Calculations on the reaction O-Fe(C5H5)* + H2O + H2O → O-Fe(OH)* + CpH + H2O (co-reactant's ligand exchange; following O-H* + FeCp2 → O-Fe(C5H5)* + CpH; the grafted Fe is bonded to one O and one OH of the surface) on α-cristobalite SiO2(101) with single silanols (one OH per surface Si) at 4.9 per nm² (1.63 nm² cell) with r2SCAN+rVV10 (remark: not checked against measurements) yield a co-adsorption energy of both molecules before reaction, negative if bound of -1.56 eV, a net reaction energy including product desorption, from separated reactants to separated products of 0.28 eV, a reaction energy ΔE, separated reactants → adsorbed products (before desorption) of -1.73 eV and an E(both gaseous products desorbed) − E(both adsorbed) of 2.01 eV.